Calculated properties

The Va_N defect in sinoite (disilicon dinitride oxide) (N↑ − N↓ equivalent to 0 μB at q = +3 and 1 μB at q = +2) was studied in HISS (remark: the same atoms are lower as another defect; one charge is never the lowest (negative U); one vibration describes it poorly; such values missed their lab check), where its Huang Rhys factor (charge +3, from the geometry of charge +2) equals 51, its effective phonon energy (charge +3, along the +3/+2 configuration coordinate) equals 42 meV, its Huang Rhys factor (charge +2, from the geometry of charge +3) equals 72, its effective phonon energy (charge +2, along the +3/+2 configuration coordinate) equals 38 meV and its emission width at 0 K (electron capture at charge +3) equals 0.53 eV.